Computed values

PBE0-D3(BJ)/SMD//B3LYP-D4 predicts that HF₂⁻-induced rupture of the Ge–Ge bond in the model germanium cluster GeH₂(OH)-GeH₃ in water with NH₄⁺ present (3 further explicit waters, etchant at 1 mol/L, its parts already together, direct path with no adduct) (remark: this method missed its lab check; ωB97M-V's barriers for Ge and SiGe are far above those from measured etch rates) has a ΔG‡(25 °C, largest rise from reactants or any earlier minimum) of 130.9 kJ mol⁻¹ and a common logarithm of the transition-state theory (TST) rate per bond per second with 1 molar pre-associated etchant at 25 °C of -10.1.

PBEsol on r2SCAN geometries predicts that Ag diffusing by the vacancy mechanism in Nb₄N₃ (#139) (on Nb's site, paired with a vacancy of Nb) (remark: not checked against measurements) has a solute–vacancy binding energy (positive = attractive) of 0.32 eV.

PBEsol on HSE06 geometries gives C on Si's site next to Mg on Si's site in 4H-SiC (P63mc) (4H polytype, charge -1, spin 1/2, on the quasi-cubic site of Si and the quasi-cubic site of Si, about C1 symmetry, nucleus: C with 4 C at 1.57 to 1.67 Å, part of the defect, 1.57 Å from the atom with the most spin) an isotropic HFCC for ¹³C of -14.1 MHz, a dipolar ¹³C hyperfine coupling constant T (A∥ = a_iso + 2T) of 1.75 MHz and a Voronoi spin population of the atom of 0.007 electrons.

DD-PBE0 gives the F-for-O substitution in amorphous Ga-Zn oxide with 5 Ga to every 1 Zn (at an O site originally bonded to Ga at 1.84 Å, Ga at 1.88 Å, Ga at 1.90 Å, Fermi level at the conduction band minimum, against ½F2 and ½O2) (remark: a learned potential made the glass; not checked against measurements; one site in one model) an E_f (q = +1) of 0.79 eV.

r2SCAN+rVV10 gives the reaction Ge2H6(g) → GeH3* + GeH3* (dissociative adsorption) at two neighbouring atoms of a step's edge (bare Si and bare Si) on otherwise hydrogen-covered silicon (001)-(2×1) surface with SB steps in the nonrebonded configuration (4.73 nm² cell) a length of the shorter of the two newly formed Ge–Si bonds in the product of 2.39 Å and a longer of the two new Ge-Si bond distances in the product of 2.39 Å.

rev-vdW-DF2 predicts that I adatom on the Ir(111) surface with an initial I areal density of 5.8 nm⁻² (1.03 nm² cell) has a q_Bader(ads) of 0.06 e, a work function change upon adsorption, ΔΦ of 0.14 eV and a top harmonic vibrational frequency of the adsorbed species of 130 cm⁻¹.

r2SCAN+rVV10 gives the reaction La(NH2)2* + Cl* → La vacancy + LaCl(NH2)2(g) at a top La atom (originally bonded to 8 Cl) on LaCl₃ (101̄0) surface (1.96 nm² cell) (remark: not checked against measurements) a desorption energy (E_des) of the etch product of 5.28 eV.

HSE06 on r2SCAN geometries predicts that a Zn atom (bonded to 4 O; 2.83 Å from the defect) at an O vacancy holding two H (charge +2; as one H on metal and a hydroxyl; the missing O was bonded to 1 In and 3 Zn; nearest metals Zn at 1.9 Å, Zn at 2.0 Å, In at 2.2 Å, Zn at 2.2 Å and Zn at 2.8 Å) in amorphous ternary oxide containing indium and zinc in a mole ratio of 1 to 2 (remark: such values missed their lab check; a learned potential made the glass) has a QCC C_Q for Zn-67 of 31.0 MHz.